When the (10-14) surface of NaVSe2 in R-3m (ending in Se over NaV) is calculated with r2SCAN, the isotropic surface stress f (tensile positive) is 1.1 N/m.